First-principles data

## bare Mo(110) versus amorphous TiO2 with 4.1 OH per nm², initial uptake of MoCl5 after the inhibitor 3-hexyne (100 Pa; a full layer wherever it stays), precursor at 10 Pa
transition-state theory on r2SCAN+rVV10 (no better than guessing on published processes) results
remark: this method missed its lab check on sticking probabilities; first steps on ideal surfaces, not a film's selectivity; one patch of a glass that a learned potential made; this approach missed its lab check on selectivity; uptake on Mo(110) is rough; uptake on TiO2 is rough
log10 of the uptake rate ratio of Mo(110) to TiO₂ at 250 °C: 0.0